Calculated properties

ordered In₀.₅Ga₀.₅Se (space group R3m) | PBE+D3(BJ) | lowest optical phonon at the zone centre (negative if imaginary): 44.22 cm⁻¹
ordered Mg₀.₂₅Cd₀.₂₅Zn₀.₅Te (space group Cm) | DFT (PBEsol) | lowest optical phonon at the zone centre (negative if imaginary): 32.49 cm⁻¹
In2SeS (space group R3m) | MACE-MPA-0+D3(BJ) (machine-learned potential) | lowest optical phonon at the zone centre (negative if imaginary): 47.65 cm⁻¹
PtPd₅Si₃ (space group Amm2) | DFT (PBE) | lowest optical phonon at the zone centre (negative if imaginary): 45.91 cm⁻¹